Calculated properties

Within r2SCAN meta-GGA, Cs2CdTiO4 (space group I-4) is found to have a strong-absorption onset (α = 10 μm⁻¹) of 4.649 eV, an optical reflectance for 589 nm light of 10.01 %, a real part of the complex refractive index at 589 nm of 1.926, a k at 589 nm of 0.000, a real part of the complex refractive index at 193 nm of 2.146 and a k at 193 nm of 0.891.

Within HSE06 hybrid DFT, Y2LuScS6 (space group C2/m, monoclinic) is found to have a strong-absorption onset (α = 10 μm⁻¹) of 3.468 eV, an optical reflectance for 589 nm light of 22.57 %, a real part of the complex refractive index at 589 nm of 2.810, a k at 589 nm of 0.006, a real part of the complex refractive index at 193 nm of 2.433 and a k at 193 nm of 1.799.

Ga2Al2BP5 (space group Cm) was studied in DFT (PBEsol), where its strong-absorption onset (α = 10 μm⁻¹) equals 2.976 eV, its optical reflectance for 589 nm light equals 32.61 %, its real part of the complex refractive index at 589 nm equals 3.661, its k at 589 nm equals 0.063, its real part of the complex refractive index at 193 nm equals 1.296 and its k at 193 nm equals 2.878.

Ir4As4Te3Se (space group R3, rhombohedral) was studied in HSE06 hybrid DFT, where its strong-absorption onset (α = 10 μm⁻¹) equals 2.480 eV, its optical reflectance for 589 nm light equals 39.18 %, its real part of the complex refractive index at 589 nm equals 4.345, its k at 589 nm equals 0.073, its real part of the complex refractive index at 193 nm equals 2.046 and its k at 193 nm equals 2.587.

Ag2CdSnTe3Se (space group Cm, monoclinic) was studied in r2SCAN meta-GGA, where its strong-absorption onset (α = 10 μm⁻¹) equals 1.315 eV, its optical reflectance for 589 nm light equals 25.66 %, its real part of the complex refractive index at 589 nm equals 2.782, its k at 589 nm equals 0.816, its real part of the complex refractive index at 193 nm equals 1.643 and its k at 193 nm equals 1.967.

CaPS3 (space group C2/m, monoclinic) was studied in HSE06+D3(BJ), where its strong-absorption onset (α = 10 μm⁻¹) equals 4.659 eV, its optical reflectance for 589 nm light equals 15.85 %, its real part of the complex refractive index at 589 nm equals 2.323, its k at 589 nm equals 0.000, its real part of the complex refractive index at 193 nm equals 2.422 and its k at 193 nm equals 1.391.

Within r2SCAN meta-GGA, Tc_{Re} in Li5ReN4 (space group Pmmn, orthorhombic) (1 of 4 replaced) is found to have a strong-absorption onset (α = 10 μm⁻¹) of 3.269 eV, an optical reflectance for 589 nm light of 18.36 %, a real part of the complex refractive index at 589 nm of 2.500, a k at 589 nm of 0.000, a real part of the complex refractive index at 193 nm of 2.011 and a k at 193 nm of 1.159.

Within HSE06 hybrid DFT, zinc tantalate (space group C2, monoclinic) is found to have a strong-absorption onset (α = 10 μm⁻¹) of 5.984 eV, an optical reflectance for 589 nm light of 12.79 %, a real part of the complex refractive index at 589 nm of 2.114, a k at 589 nm of 0.000, a real part of the complex refractive index at 193 nm of 3.261 and a k at 193 nm of 0.613.

Within DFT-LDA, ullmannite-type IrSbSe is found to have a strong-absorption onset (α = 10 μm⁻¹) of 1.688 eV, an optical reflectance for 589 nm light of 52.31 %, a real part of the complex refractive index at 589 nm of 5.720, a k at 589 nm of 1.679, a real part of the complex refractive index at 193 nm of 1.556 and a k at 193 nm of 2.458.

SnSO (space group P213, cubic) was studied in DFT (PBEsol), where its strong-absorption onset (α = 10 μm⁻¹) equals 1.800 eV, its optical reflectance for 589 nm light equals 31.93 %, its real part of the complex refractive index at 589 nm equals 3.456, its real part of the complex refractive index at 193 nm equals 2.209 and its k at 193 nm equals 2.166.

Mg4CdBeS3Te3 (space group Cm, monoclinic) was studied in AK13, where its strong-absorption onset (α = 10 μm⁻¹) equals 4.457 eV, its optical reflectance for 589 nm light equals 13.45 %, its real part of the complex refractive index at 589 nm equals 2.158, its k at 589 nm equals 0.000, its real part of the complex refractive index at 193 nm equals 2.680 and its k at 193 nm equals 1.756.

Within DFT (PBEsol), Cd2TaNbO7 (space group Cm, monoclinic) is found to have a strong-absorption onset (α = 10 μm⁻¹) of 3.745 eV, an optical reflectance for 589 nm light of 12.93 %, a real part of the complex refractive index at 589 nm of 2.123, a k at 589 nm of 0.000, a real part of the complex refractive index at 193 nm of 2.195 and a k at 193 nm of 0.866.

Sc_{Ga} in hexagonal gallium nitride (1 of 18 replaced) was studied in r2SCAN meta-GGA, where its strong-absorption onset (α = 10 μm⁻¹) equals 3.900 eV, its optical reflectance for 589 nm light equals 17.56 %, its real part of the complex refractive index at 589 nm equals 2.442, its k at 589 nm equals 0.000 and its real part of the complex refractive index at 193 nm equals 2.764.

Within r2SCAN meta-GGA, YAgTiS4 (space group Imma, orthorhombic) is found to have a strong-absorption onset (α = 10 μm⁻¹) of 1.477 eV, an optical reflectance for 589 nm light of 38.32 %, a real part of the complex refractive index at 589 nm of 3.307, a k at 589 nm of 1.701, a real part of the complex refractive index at 193 nm of 2.071 and a k at 193 nm of 1.211.

Within MN15, Mg3SnSSe3 (space group Cm, monoclinic) is found to have a strong-absorption onset (α = 10 μm⁻¹) of 4.099 eV, an optical reflectance for 589 nm light of 20.95 %, a real part of the complex refractive index at 589 nm of 2.688, a k at 589 nm of 0.000, a real part of the complex refractive index at 193 nm of 3.051 and a k at 193 nm of 2.051.

montroydite (HgO) (space group Pnma) was studied in r2SCAN+D3(BJ), where its strong-absorption onset (α = 10 μm⁻¹) equals 2.821 eV, its optical reflectance for 589 nm light equals 21.65 %, its real part of the complex refractive index at 589 nm equals 2.717, its k at 589 nm equals 0.236, its real part of the complex refractive index at 193 nm equals 1.824 and its k at 193 nm equals 1.062. In the lab, HgO (Pnma) shows a refractive index of 2.37 (yellow).

Within DFT (PBEsol), YAgZrS4 (space group Imma, orthorhombic) is found to have a strong-absorption onset (α = 10 μm⁻¹) of 2.004 eV, an optical reflectance for 589 nm light of 39.41 %, a real part of the complex refractive index at 589 nm of 4.218, a k at 589 nm of 0.789, a real part of the complex refractive index at 193 nm of 2.035 and a k at 193 nm of 1.781.

Zn4Sn2SiGeN8 (space group Pm, monoclinic) was studied in PBE0, where its strong-absorption onset (α = 10 μm⁻¹) equals 4.100 eV, its optical reflectance for 589 nm light equals 15.09 %, its real part of the complex refractive index at 589 nm equals 2.270, its k at 589 nm equals 0.000, its real part of the complex refractive index at 193 nm equals 2.608 and its k at 193 nm equals 0.590.

ScInW2O8 (space group P-3m1, trigonal) was studied in N12, where its strong-absorption onset (α = 10 μm⁻¹) equals 4.315 eV, its optical reflectance for 589 nm light equals 12.32 %, its real part of the complex refractive index at 589 nm equals 2.081, its k at 589 nm equals 0.000, its real part of the complex refractive index at 193 nm equals 1.741 and its k at 193 nm equals 1.449.

Within DFT (PBEsol), AlIn2Ga3PAs5 (space group R3, rhombohedral) is found to have a strong-absorption onset (α = 10 μm⁻¹) of 1.808 eV, an optical reflectance for 589 nm light of 39.19 %, a real part of the complex refractive index at 589 nm of 4.258, a k at 589 nm of 0.601, a real part of the complex refractive index at 193 nm of 1.039 and a k at 193 nm of 2.491.

Within LAK, Sr2SnS3 (space group C2/c, monoclinic) is found to have a strong-absorption onset (α = 10 μm⁻¹) of 2.627 eV, an optical reflectance for 589 nm light of 23.72 %, a real part of the complex refractive index at 589 nm of 2.899, a k at 589 nm of 0.000, a real part of the complex refractive index at 193 nm of 1.519 and a k at 193 nm of 1.421.

Within DFT (PBEsol), Ca6PtO8 (space group Fm-3m) is found to have a strong-absorption onset (α = 10 μm⁻¹) of 3.739 eV, an optical reflectance for 589 nm light of 14.44 %, a real part of the complex refractive index at 589 nm of 2.226, a k at 589 nm of 0.003, a real part of the complex refractive index at 193 nm of 1.410 and a k at 193 nm of 0.668.

Within rMS-RPBEl, SiC (space group P3m1) is found to have a strong-absorption onset (α = 10 μm⁻¹) of 4.741 eV, an optical reflectance for 589 nm light of 21.34 %, a real part of the complex refractive index at 589 nm of 2.717, a k at 589 nm of 0.000, a real part of the complex refractive index at 193 nm of 3.919 and a k at 193 nm of 1.528. When SiC (wurtzite, P63mc) is measured, the refractive index is 2.654.

Cd8ZrTi3O16 (space group P2, monoclinic) was studied in r2SCAN meta-GGA, where its strong-absorption onset (α = 10 μm⁻¹) equals 3.308 eV, its optical reflectance for 589 nm light equals 16.09 %, its real part of the complex refractive index at 589 nm equals 2.340, its k at 589 nm equals 0.000, its real part of the complex refractive index at 193 nm equals 1.986 and its k at 193 nm equals 0.976.